Calculated properties

According to r2SCAN+rVV10, a 3-layer stack of α-In2Se3-type In2S3 (fourfold side down) in AbBcA BaAcB AbBcA stacking (sites lettered from the bottom, anions in capitals) (remark: not checked against measurements; rough, as the gap is nearly or fully closed) has a valence band maximum at 0.29 of the way from Γ to M relative to the upper vacuum level of -7.413 eV, a layer-resolved VBM weight (layer 1, numbered bottom to top) of 0.00 %, a layer-resolved VBM weight (layer 2, numbered bottom to top) of 0.00 %, a layer-resolved VBM weight (layer 3, numbered bottom to top) of 100 %, a conduction band minimum at Γ relative to the top vacuum level of -7.451 eV and a CBM weight on layer 1 from the bottom of 0.00 %. According to DFT (LDA), a bilayer of ZrSSe (S-Zr-Se from the bottom) on ZrSSe (Se-Zr-S from the bottom) in AcB CaB stacking (bottom-up stacking notation, uppercase anions) (remark: not checked against measurements) has a valence-band maximum (VBM) vs. vacuum above the slab of -5.929 eV and a conduction band minimum relative to the top vacuum level of -5.509 eV.